Simulation summary

r²SCAN+rVV10 run on Hg2 In1 Li1 Te4 (I-42m) finished: density = 6.38 g/cm³, energy above competing phases = 4 meV/atom, cohesive energy = 2.42 eV/atom